First-principles data

formula; system; functional; remark; ⁷¹Ga quadrupolar coupling constant C_Q [MHz]
InGaZnO₄ in a low-density amorphous state at 4.75 g/cm³; "Ga atom (bonded to 4 O; 3.80 Å from the defect) at an O vacancy holding two H (charge 0; as two H on metals; the missing O was bonded to 1 In and 3 Zn; nearest metals Zn at 1.9 Å, In at 2.0 Å, Zn at 2.1 Å, Zn at 2.9 Å and Zn at 3.1 Å)"; LAK on r2SCAN geometries; "such values missed their lab check; a learned potential made the glass"; -8.3